Computed values

Task: estimate the HSE06 (on a learned potential's structures, which DFT didn't relax again where its forces were small, with any size correction from that potential's own relaxations, and in HSE06's lattice) result for Ca2In2O5 (space group Pnma).
Answer: HSE06 migration barrier of interstitial Cu along the lowest-energy path 0.789 eV

Task: estimate the a search for hops corrected in HSE06 (with a learned potential, which alone relaxed some or all structures) result for Mg₃TeO₆ (space group R3) (ion: Cu, by: interstitial, directions: 1).
Answer: HSE06 migration barrier of interstitial Cu along the lowest-energy path 0.948 eV